Relaxed structures from a DFT study of interstitial H near the interface of amorphous HfO2 on monolayer WS2

They can include metastable forms and reference structures, such as a clean host or a free molecule. Learned potentials proposed many of the starting structures, and made any amorphous part.

A periodic cell (H9Hf46O96S32W16, charge +1), relaxed in r2SCAN+rVV10:
199
Lattice="12.6808 0 0 0 10.9819 0 0 0 19.6542" pbc="T T T"
S 1.373 1.403 1.53
S 4.52 1.409 1.536
S 7.687 1.404 1.502
S 10.888 1.409 1.526
S 6.104 4.145 1.52
S 9.299 4.13 1.511
S 12.478 4.135 1.516
S 1.379 6.889 1.51
S 7.69 6.892 1.495
S 10.884 6.877 1.477
S 12.485 9.649 1.482
S 2.964 9.654 1.522
S 6.107 9.653 1.539
S 9.295 9.66 1.502
S 2.947 4.144 1.553
S 4.513 6.911 1.551
W 9.286 5.978 3.047
W 10.897 8.716 3.03
W 2.945 0.49 3.104
W 6.114 0.495 3.093
W 9.28 0.497 3.065
W 12.467 0.476 3.079
W 1.365 3.227 3.109
W 4.535 3.234 3.106
W 7.701 3.235 3.067
W 10.884 3.24 3.087
W 2.948 5.978 3.104
W 6.118 5.981 3.08
W 12.468 5.976 3.064
W 1.373 8.721 3.065
W 4.535 8.733 3.104
W 7.7 8.721 3.061
S 7.703 1.413 4.643
S 10.857 1.395 4.638
S 6.134 4.157 4.646
S 9.285 4.161 4.631
S 1.359 6.898 4.646
S 7.715 6.898 4.624
S 10.864 6.893 4.595
S 9.307 9.614 4.58
S 12.466 9.612 4.609
S 1.342 1.387 4.658
S 4.533 1.403 4.67
S 2.955 4.151 4.677
S 12.459 4.167 4.652
S 4.544 6.895 4.661
S 2.939 9.633 4.658
S 6.136 9.64 4.66
H 8.992 10.119 6.691
H 11.277 7.456 6.945
H 8.976 3.395 7.122
O 2.489 2.091 7.268
O 11.863 10.683 7.27
O 12.02 2.603 7.356
H 6.255 5.455 7.395
O 12.138 7.548 7.372
O 9.113 10.797 7.367
Hf 10.686 1.217 7.548
O 6.678 6.32 7.535
O 1.589 4.786 7.646
O 3.628 6.613 7.713
O 5.301 3.883 7.804
O 4.282 9.815 7.814
O 8.922 2.819 7.906
O 1.881 9.809 7.974
Hf 3.072 0.55 8.336
O 5.153 1.103 8.27
Hf 3.576 4.714 8.336
O 11.004 5.047 8.28
Hf 1.001 2.879 8.361
Hf 12.627 9.319 8.408
O 7.553 8.978 8.473
Hf 6.568 2.593 8.631
Hf 0.106 5.858 8.576
Hf 3.227 8.251 8.638
Hf 5.954 10.198 8.836
O 1.279 7.543 9.088
Hf 7.193 7.054 9.235
O 7.471 0.675 9.268
O 1.006 1.13 9.309
O 9.108 6.47 9.404
O 10.69 8.856 9.428
Hf 9.087 10.058 9.412
O 10.424 0.741 9.453
O 7.503 4.426 9.512
Hf 9.636 4.445 9.54
O 2.926 3.207 9.649
O 5.293 8.111 9.57
O 0.509 4.273 9.89
O 3.136 0.21 10.346
O 3.777 5.497 10.25
O 0.408 9.732 10.369
O 5.954 2.578 10.512
O 12.18 6.559 10.474
O 11.061 3.203 10.573
O 3.05 8.309 10.763
O 5.738 10.567 10.775
O 8.416 8.544 10.87
Hf 10.191 7.365 10.955
O 8.487 2.651 11.094
O 6.493 6.232 11.092
Hf 1.131 0.545 11.202
Hf 0.847 7.977 11.195
Hf 10.268 1.582 11.339
Hf 4.612 7.027 11.3
O 8.848 10.928 11.325
Hf 7.069 1.028 11.385
O 10.218 5.349 11.357
Hf 2.98 3.973 11.522
Hf 6.921 4.222 11.474
Hf 12.173 4.675 11.647
Hf 3.989 10.199 11.88
O 1.508 5.361 11.993
O 1.789 2.295 12.133
O 12.003 0.784 12.216
O 11.617 8.275 12.154
O 4.966 4.087 12.405
O 5.206 8.622 12.529
O 2.023 10.224 12.495
Hf 8.231 9.288 12.792
H 5.772 2.839 12.899
O 9.254 7.382 13.009
O 1.53 7.859 13.038
O 4.513 0.614 13.103
O 6.676 2.41 13.055
O 8.165 4.633 13.063
O 3.782 6.492 13.123
O 7.122 10.904 13.197
O 9.758 1.684 13.327
O 12.275 3.571 13.384
O 9.923 9.825 13.545
O 2.797 4.008 13.738
O 12.179 6.145 13.661
Hf 1.785 6.057 14.002
Hf 11.035 7.928 14.086
Hf 11.159 0.354 14.159
Hf 1.312 2.587 14.17
O 6.015 5.951 14.235
Hf 8.556 3.012 14.355
Hf 8.041 6.276 14.42
Hf 5.009 7.735 14.372
O 7.17 8.304 14.428
Hf 1.585 9.432 14.403
Hf 5.863 0.793 14.537
Hf 4.635 4.486 14.543
O 12.229 9.58 14.567
O 1.693 0.525 14.689
O 3.53 9.066 14.875
O 9.982 6.142 15.148
O 4.807 2.475 15.172
Hf 11.565 4.769 15.188
O 0.938 4.552 15.343
O 12.421 1.76 15.371
O 1.324 7.518 15.39
O 7.508 1.753 15.528
O 10.158 3.269 15.498
O 7.776 4.511 15.538
O 3.428 5.872 15.5
O 5.671 10.216 15.714
O 10.167 0.535 15.835
O 9.921 8.682 15.891
O 2.259 2.576 16.133
O 11.968 6.522 16.435
O 5.221 7.753 16.408
O 7.85 6.899 16.497
O 5.266 4.502 16.629
Hf 1.272 0.7 16.738
Hf 7.066 8.84 16.658
O 1.626 9.649 16.668
Hf 3.871 9.476 16.893
Hf 11.219 2.064 17.081
Hf 4.218 2.432 17.129
Hf 10.154 7.086 17.131
O 8.06 10.498 17.145
O 11.819 4.065 17.176
O 3.331 0.508 17.322
Hf 1.218 3.966 17.32
Hf 0.805 7.71 17.268
O 12.058 0.101 17.425
Hf 7.194 5.05 17.371
Hf 10.243 10.158 17.372
Hf 7.743 1.524 17.516
Hf 3.792 5.988 17.489
O 5.799 1.531 17.915
O 1.614 5.907 17.864
O 3.038 7.897 17.853
O 0.536 2.191 18.037
O 11.575 8.441 17.956
O 3.24 3.984 18.071
O 9.73 1.235 18.221
O 7.824 3.405 18.151
O 5.633 9.4 18.188
O 9.151 5.639 18.258
O 8.908 8.489 18.263
O 5.666 6.058 18.551
H 5.825 10.261 18.59
H 9.531 4.869 18.698
H 5.827 6.805 19.14
H 8.794 8.325 19.206

A periodic cell (H9Hf46O96S32W16, net moment 1 μB), relaxed in r2SCAN+rVV10:
199
Lattice="12.6808 0 0 0 10.9819 0 0 0 19.6542" pbc="T T T"
S 1.373 1.383 1.526
S 4.521 1.388 1.531
S 7.69 1.383 1.498
S 10.888 1.388 1.524
S 6.104 4.125 1.513
S 9.301 4.111 1.506
S 12.478 4.116 1.515
S 1.38 6.869 1.513
S 4.513 6.888 1.547
S 7.692 6.871 1.492
S 10.886 6.857 1.477
S 2.964 9.632 1.521
S 6.108 9.629 1.533
S 9.297 9.64 1.505
S 12.486 9.626 1.483
S 2.946 4.124 1.552
W 9.287 5.958 3.045
W 10.898 8.695 3.032
W 2.945 0.47 3.101
W 6.115 0.473 3.088
W 9.282 0.477 3.064
W 12.467 0.455 3.077
W 1.365 3.205 3.107
W 4.537 3.213 3.101
W 7.702 3.215 3.062
W 10.885 3.219 3.085
W 2.95 5.958 3.104
W 6.12 5.961 3.075
W 12.469 5.955 3.066
W 1.374 8.7 3.067
W 4.536 8.711 3.101
W 7.701 8.699 3.06
S 7.702 1.393 4.638
S 10.858 1.374 4.637
S 6.135 4.136 4.641
S 9.285 4.14 4.628
S 1.36 6.877 4.649
S 7.715 6.876 4.622
S 10.864 6.871 4.598
S 9.306 9.594 4.58
S 12.466 9.593 4.611
S 1.342 1.364 4.654
S 4.535 1.382 4.666
S 2.959 4.128 4.676
S 12.459 4.145 4.651
S 4.548 6.874 4.658
S 2.942 9.613 4.658
S 6.136 9.619 4.656
H 8.998 10.094 6.704
H 11.236 7.43 7.02
O 2.461 2.001 7.224
H 9.009 3.399 7.164
O 12.039 2.565 7.341
O 11.879 10.645 7.288
H 6.277 5.431 7.421
O 12.124 7.506 7.389
O 9.125 10.779 7.37
O 6.696 6.3 7.547
Hf 10.704 1.183 7.567
O 1.58 4.741 7.61
O 3.628 6.607 7.63
O 5.309 3.867 7.781
O 4.297 9.767 7.842
O 8.931 2.803 7.929
O 1.9 9.749 7.989
Hf 3.08 0.499 8.33
O 5.148 1.084 8.269
Hf 1.024 2.832 8.347
Hf 3.576 4.716 8.273
O 10.999 4.981 8.34
Hf 12.646 9.274 8.43
O 7.547 8.969 8.489
Hf 0.098 5.803 8.576
Hf 6.571 2.594 8.666
Hf 3.261 8.185 8.675
Hf 5.965 10.205 8.856
O 1.3 7.483 9.086
O 7.475 0.684 9.265
O 1.013 1.089 9.311
Hf 7.186 7.037 9.263
O 9.103 6.428 9.43
O 10.688 8.838 9.429
Hf 9.083 10.047 9.428
O 10.445 0.71 9.464
O 2.965 3.159 9.572
O 7.462 4.407 9.555
Hf 9.598 4.398 9.611
O 5.276 8.039 9.605
O 0.573 4.243 9.899
O 3.685 5.528 10.153
O 3.139 0.148 10.335
O 0.437 9.671 10.388
O 5.921 2.566 10.532
O 12.172 6.523 10.46
O 11.103 3.174 10.586
O 3.061 8.252 10.822
O 5.762 10.562 10.785
O 8.429 8.534 10.863
O 8.528 2.656 11.034
Hf 10.194 7.337 10.959
O 6.538 6.241 11.113
Hf 1.126 0.506 11.21
Hf 0.87 7.897 11.198
Hf 10.277 1.565 11.342
O 8.839 10.929 11.333
Hf 7.063 1.073 11.438
Hf 2.965 3.914 11.45
O 10.242 5.321 11.391
Hf 4.621 6.872 11.362
Hf 6.853 4.182 11.559
Hf 12.196 4.649 11.644
Hf 4.007 10.125 11.843
O 1.512 5.404 11.991
O 1.641 2.325 12.091
O 11.618 8.25 12.146
O 11.996 0.725 12.216
H 4.016 2.06 12.243
O 4.9 4.442 12.268
O 5.256 8.583 12.483
O 2.07 10.254 12.52
Hf 8.238 9.299 12.773
O 4.53 0.681 12.985
O 9.259 7.393 13.006
O 6.819 2.458 13.053
O 8.184 4.693 13.058
O 1.486 7.889 13.061
O 3.742 6.597 13.231
O 7.099 10.882 13.191
O 9.782 1.7 13.326
O 12.249 3.584 13.402
O 9.929 9.831 13.544
O 2.798 3.998 13.688
O 12.183 6.159 13.674
Hf 1.782 6.07 14.008
Hf 11.045 7.938 14.077
Hf 11.155 0.359 14.165
Hf 1.296 2.611 14.159
O 6.011 5.998 14.248
Hf 8.519 3.031 14.298
Hf 8.046 6.3 14.419
Hf 5.046 7.809 14.358
O 7.198 8.342 14.429
Hf 1.593 9.455 14.405
Hf 5.887 0.91 14.465
Hf 4.634 4.499 14.476
O 12.235 9.586 14.58
O 1.695 0.556 14.685
O 3.556 9.136 14.85
O 4.775 2.516 15.143
Hf 11.547 4.783 15.184
O 9.984 6.177 15.157
O 0.927 4.555 15.329
O 12.423 1.769 15.373
O 1.386 7.535 15.405
O 7.502 1.791 15.543
O 10.158 3.278 15.494
O 7.792 4.536 15.531
O 3.391 5.767 15.533
O 5.705 10.305 15.664
O 10.162 0.547 15.841
O 9.907 8.721 15.907
O 2.258 2.602 16.132
O 11.981 6.569 16.415
O 5.235 7.817 16.392
O 7.844 6.939 16.503
O 5.284 4.506 16.63
Hf 7.082 8.903 16.619
Hf 1.272 0.733 16.736
O 1.635 9.681 16.666
Hf 3.885 9.518 16.873
Hf 11.207 2.104 17.063
Hf 4.224 2.474 17.114
Hf 10.164 7.12 17.13
O 11.818 4.105 17.175
O 8.067 10.539 17.194
O 3.335 0.541 17.319
Hf 1.219 3.994 17.308
Hf 0.82 7.736 17.266
O 12.059 0.135 17.434
Hf 7.194 5.081 17.353
Hf 10.248 10.19 17.385
Hf 7.74 1.57 17.518
Hf 3.791 5.988 17.482
O 3.058 7.92 17.83
O 5.795 1.577 17.931
O 1.612 5.93 17.881
O 0.535 2.229 18.034
O 11.592 8.468 17.962
O 3.24 4.001 18.086
O 9.733 1.29 18.224
O 7.821 3.448 18.169
O 5.64 9.475 18.158
O 9.166 5.667 18.252
O 8.932 8.513 18.276
O 5.668 6.103 18.538
H 5.827 10.354 18.523
H 9.543 4.877 18.657
H 5.83 6.904 19.05
H 8.808 8.337 19.214

A periodic cell (H9Hf46O96S32W16, net moment 1 μB), relaxed in r2SCAN+rVV10:
199
Lattice="12.6808 0 0 0 10.9819 0 0 0 19.6542" pbc="T T T"
S 7.605 1.365 1.434
S 1.317 1.34 1.517
S 4.466 1.35 1.526
S 10.822 1.328 1.549
S 2.889 4.081 1.542
S 6.053 4.089 1.506
S 9.252 4.069 1.505
S 12.418 4.068 1.512
S 1.327 6.823 1.504
S 7.65 6.843 1.486
S 10.834 6.806 1.464
S 4.464 6.855 1.538
S 2.92 9.592 1.512
S 6.07 9.598 1.528
S 9.27 9.616 1.523
S 12.452 9.577 1.478
W 9.236 5.918 3.044
W 10.891 8.624 3.03
W 2.886 0.431 3.093
W 12.44 0.387 3.073
W 6.082 0.455 3.08
W 9.122 0.5 3.067
W 1.309 3.163 3.101
W 4.481 3.178 3.091
W 7.642 3.158 3.056
W 10.829 3.178 3.087
W 2.899 5.915 3.09
W 6.073 5.927 3.064
W 12.409 5.911 3.059
W 1.333 8.655 3.061
W 4.493 8.682 3.091
W 7.656 8.668 3.056
S 1.291 1.324 4.649
S 10.792 1.316 4.632
S 6.081 4.102 4.628
S 9.228 4.098 4.628
S 12.406 4.102 4.645
S 1.316 6.829 4.638
S 4.5 6.839 4.64
S 7.666 6.845 4.614
S 10.814 6.82 4.607
S 12.438 9.542 4.61
S 2.902 9.572 4.649
S 6.093 9.589 4.649
S 9.274 9.574 4.56
S 4.481 1.345 4.652
S 7.607 1.386 4.694
S 2.907 4.091 4.666
H 8.989 10.082 6.66
H 11.37 7.42 6.857
H 8.956 3.382 7.116
O 2.442 2.006 7.216
O 12.04 2.559 7.345
O 11.909 10.651 7.3
H 6.299 5.428 7.382
O 12.173 7.502 7.392
O 9.142 10.733 7.358
Hf 10.705 1.17 7.482
O 6.673 6.307 7.558
O 1.593 4.753 7.688
O 3.626 6.618 7.674
O 5.343 3.873 7.799
O 4.305 9.8 7.827
O 8.911 2.836 7.922
O 1.903 9.786 8.01
Hf 3.109 0.53 8.332
O 5.177 1.096 8.273
Hf 1.028 2.828 8.322
Hf 3.625 4.729 8.288
O 11.095 4.931 8.37
Hf 12.652 9.287 8.45
O 7.566 8.937 8.501
Hf 6.603 2.576 8.641
Hf 0.124 5.851 8.568
Hf 3.245 8.24 8.647
Hf 5.99 10.183 8.834
O 1.3 7.506 9.105
O 7.5 0.663 9.251
O 1.033 1.119 9.33
Hf 7.198 6.985 9.273
O 10.431 0.748 9.413
O 9.143 6.437 9.388
O 10.709 8.857 9.444
Hf 9.093 10.055 9.4
O 2.999 3.159 9.536
Hf 9.618 4.395 9.579
O 7.488 4.465 9.55
O 5.302 8.071 9.574
O 0.752 4.219 10.093
O 3.697 5.51 10.22
O 3.172 0.189 10.335
O 12.137 6.524 10.423
O 0.457 9.673 10.41
O 5.995 2.551 10.524
O 11.15 3.222 10.585
O 3.047 8.309 10.766
O 5.808 10.535 10.774
Hf 10.193 7.366 10.946
O 8.429 8.529 10.871
O 8.58 2.702 10.971
O 6.447 6.174 11.14
Hf 1.153 0.495 11.209
Hf 0.871 7.87 11.222
Hf 10.319 1.581 11.297
Hf 2.575 4.043 11.29
Hf 4.589 7.021 11.295
O 8.876 10.937 11.322
Hf 7.097 1.039 11.429
O 10.187 5.344 11.391
Hf 6.965 4.153 11.544
Hf 12.111 4.718 11.699
Hf 4.054 10.259 11.891
O 1.396 5.637 11.973
O 1.754 2.294 12.116
O 11.642 8.229 12.146
O 12.026 0.764 12.19
H 4.89 2.988 12.394
O 4.906 3.966 12.363
O 5.186 8.623 12.521
O 2.124 10.308 12.548
Hf 8.259 9.294 12.782
O 4.655 0.797 12.94
O 6.944 2.43 13.026
O 9.276 7.404 13.022
O 8.234 4.693 13.069
O 3.804 6.465 13.123
O 1.564 7.945 13.067
O 7.132 10.867 13.206
O 9.818 1.741 13.284
O 12.304 3.624 13.395
O 9.954 9.85 13.526
O 2.716 4.113 13.63
O 12.172 6.188 13.71
Hf 1.761 6.122 14.021
Hf 11.171 0.401 14.148
Hf 11.042 7.977 14.097
Hf 1.331 2.636 14.171
O 6.021 5.932 14.197
Hf 8.559 3.039 14.323
Hf 8.058 6.303 14.43
Hf 5.019 7.744 14.359
O 7.165 8.313 14.404
Hf 1.611 9.498 14.423
Hf 5.937 0.93 14.481
Hf 4.583 4.538 14.517
O 12.252 9.632 14.542
O 1.743 0.589 14.699
O 3.562 9.106 14.861
O 4.777 2.537 15.124
Hf 11.562 4.822 15.244
O 9.996 6.204 15.18
O 12.446 1.794 15.359
O 0.94 4.612 15.368
O 1.309 7.578 15.41
O 10.201 3.296 15.495
O 7.818 4.552 15.543
O 3.421 5.934 15.496
O 7.521 1.822 15.567
O 5.696 10.333 15.667
O 10.177 0.573 15.814
O 9.934 8.735 15.887
O 2.273 2.653 16.12
O 5.246 7.822 16.384
O 11.976 6.558 16.501
O 7.852 6.959 16.498
O 5.262 4.554 16.586
Hf 7.076 8.915 16.624
Hf 1.287 0.761 16.741
O 1.645 9.711 16.665
Hf 3.901 9.55 16.87
Hf 11.227 2.115 17.068
Hf 4.231 2.498 17.109
O 8.072 10.561 17.137
O 11.832 4.107 17.208
Hf 10.158 7.151 17.159
O 3.344 0.573 17.307
Hf 1.233 4.025 17.337
Hf 0.818 7.771 17.293
O 12.07 0.158 17.41
Hf 7.207 5.098 17.361
Hf 10.251 10.219 17.369
Hf 3.801 6.046 17.492
Hf 7.738 1.577 17.558
O 3.062 7.962 17.825
O 5.787 1.604 17.918
O 1.639 5.968 17.877
O 0.565 2.24 18.031
O 11.587 8.518 17.954
O 3.257 4.043 18.065
O 5.651 9.471 18.15
O 9.745 1.293 18.202
O 7.821 3.461 18.159
O 9.153 5.68 18.243
O 8.924 8.556 18.26
O 5.673 6.092 18.527
H 5.838 10.311 18.595
H 9.522 4.938 18.739
H 5.842 6.759 19.204
H 8.828 8.515 19.221

A periodic cell (H9Hf46O96S32W16, charge -1), relaxed in r2SCAN+rVV10:
199
Lattice="12.6808 0 0 0 10.9819 0 0 0 19.6542" pbc="T T T"
S 1.388 1.402 1.53
S 4.535 1.406 1.536
S 7.703 1.401 1.501
S 10.902 1.406 1.523
S 6.118 4.145 1.514
S 9.315 4.129 1.508
S 12.493 4.134 1.52
S 1.395 6.886 1.518
S 4.528 6.906 1.548
S 7.706 6.889 1.494
S 10.902 6.875 1.48
S 2.977 9.65 1.525
S 6.123 9.648 1.538
S 12.501 9.643 1.485
S 9.312 9.656 1.502
S 2.962 4.144 1.556
W 9.302 5.976 3.047
W 10.911 8.713 3.033
W 2.959 0.488 3.106
W 6.129 0.492 3.092
W 9.298 0.494 3.065
W 12.48 0.474 3.078
W 1.379 3.224 3.112
W 4.552 3.231 3.104
W 7.716 3.234 3.064
W 10.899 3.235 3.088
W 2.966 5.978 3.109
W 6.133 5.98 3.077
W 12.483 5.973 3.071
W 1.387 8.719 3.072
W 4.55 8.728 3.104
W 7.718 8.718 3.061
S 7.719 1.411 4.641
S 10.873 1.39 4.642
S 6.15 4.156 4.644
S 9.3 4.158 4.631
S 7.73 6.895 4.624
S 10.877 6.89 4.6
S 9.322 9.614 4.584
S 12.478 9.613 4.615
S 1.355 1.382 4.658
S 4.55 1.401 4.671
S 2.974 4.146 4.679
S 12.471 4.161 4.656
S 1.374 6.895 4.654
S 4.565 6.893 4.662
S 2.956 9.631 4.662
S 6.152 9.637 4.658
H 9.084 10.083 6.74
H 11.173 7.471 7.08
O 2.481 1.986 7.221
H 9.037 3.373 7.19
O 12.054 2.549 7.349
O 11.872 10.629 7.316
O 12.082 7.522 7.399
O 9.13 10.79 7.392
H 6.295 5.37 7.455
Hf 10.715 1.177 7.645
O 1.576 4.732 7.583
O 6.719 6.244 7.553
O 3.621 6.607 7.571
O 5.319 3.85 7.793
O 4.289 9.749 7.814
O 8.954 2.774 7.951
O 1.891 9.734 7.984
Hf 3.583 4.724 8.243
Hf 3.08 0.472 8.328
O 5.147 1.058 8.259
Hf 1.045 2.822 8.348
O 10.964 4.956 8.314
Hf 0.065 5.786 8.536
O 7.574 8.938 8.49
Hf 12.638 9.272 8.478
Hf 3.244 8.171 8.644
Hf 6.564 2.55 8.704
Hf 5.98 10.172 8.812
O 1.289 7.458 9.054
O 7.469 0.663 9.274
O 1.025 1.07 9.301
Hf 7.185 7.012 9.264
O 9.094 6.412 9.436
O 10.451 0.689 9.527
O 5.277 8.015 9.547
O 10.684 8.847 9.455
Hf 9.066 10.054 9.476
O 2.963 3.206 9.553
O 7.468 4.348 9.584
Hf 9.588 4.379 9.619
O 0.557 4.242 9.872
O 3.656 5.584 10.112
O 3.162 0.179 10.334
O 12.122 6.514 10.387
O 0.484 9.651 10.429
O 5.89 2.519 10.552
O 11.058 3.147 10.588
O 5.803 10.437 10.736
O 3.054 8.289 10.779
O 8.444 8.544 10.898
Hf 10.185 7.336 10.965
O 8.478 2.609 11.126
O 6.496 6.2 11.095
Hf 1.156 0.542 11.228
Hf 0.863 7.823 11.18
Hf 4.612 6.939 11.313
Hf 10.236 1.551 11.436
Hf 2.855 4.028 11.405
O 10.228 5.313 11.395
O 8.803 10.936 11.372
Hf 6.945 1.015 11.525
Hf 6.833 4.134 11.588
Hf 12.159 4.631 11.623
O 1.463 5.534 11.898
Hf 4.035 10.176 11.855
O 1.586 2.448 11.95
O 12.026 0.706 12.214
O 4.83 4.295 12.248
O 11.64 8.168 12.152
O 5.214 8.588 12.494
O 2.151 10.378 12.608
O 4.899 0.687 12.779
Hf 8.349 9.339 12.836
O 9.255 7.389 13.024
O 1.484 7.936 13.041
O 6.821 2.487 13.11
O 8.196 4.683 13.05
O 3.712 6.588 13.14
O 7.255 10.913 13.335
O 9.905 1.722 13.423
O 12.206 3.617 13.362
O 10.072 9.852 13.53
O 2.725 4.119 13.637
O 12.209 6.129 13.669
H 2.877 1.629 13.905
Hf 1.76 6.084 13.984
Hf 11.05 7.849 14.103
Hf 11.409 0.328 14.229
Hf 1.349 2.611 14.172
O 5.984 5.962 14.166
Hf 8.548 3.013 14.306
Hf 4.993 7.758 14.343
Hf 4.61 4.466 14.406
Hf 8.02 6.278 14.4
O 7.162 8.325 14.414
Hf 1.577 9.429 14.414
Hf 5.906 0.93 14.494
O 0.984 0.434 14.695
O 12.211 9.391 14.705
O 3.562 9.199 14.837
O 9.958 6.107 15.141
O 4.809 2.542 15.174
Hf 11.563 4.722 15.175
O 0.948 4.613 15.357
O 1.479 7.528 15.403
O 12.394 2.126 15.499
O 7.727 4.52 15.511
O 3.453 5.829 15.467
O 7.522 1.788 15.568
O 10.082 3.317 15.619
O 5.692 10.343 15.711
O 10.266 0.538 15.825
O 9.753 8.705 15.903
O 2.243 2.566 16.148
O 11.945 6.691 16.264
O 5.234 7.822 16.359
O 7.813 6.905 16.482
Hf 7.109 8.894 16.567
O 5.254 4.517 16.651
O 1.633 9.704 16.662
Hf 1.204 0.767 16.783
Hf 3.902 9.546 16.868
Hf 11.173 2.182 17.124
Hf 4.203 2.501 17.116
Hf 10.117 7.114 17.095
O 11.788 4.218 17.247
Hf 0.79 7.77 17.215
O 8.063 10.55 17.171
O 3.307 0.552 17.312
Hf 1.186 4.022 17.312
Hf 7.161 5.072 17.334
Hf 3.783 6.021 17.439
Hf 10.218 10.208 17.355
O 12.055 0.178 17.482
Hf 7.708 1.572 17.538
O 1.569 5.975 17.848
O 3.071 7.944 17.821
O 11.541 8.483 17.923
O 5.762 1.602 17.959
O 0.511 2.281 18.104
O 3.201 4.045 18.064
O 9.694 1.261 18.233
O 7.822 3.454 18.172
O 5.668 9.41 18.161
O 9.132 5.694 18.269
O 8.877 8.5 18.261
O 5.645 6.153 18.525
H 9.523 4.89 18.628
H 5.883 10.259 18.573
H 5.804 7.025 18.91
H 8.72 8.271 19.182
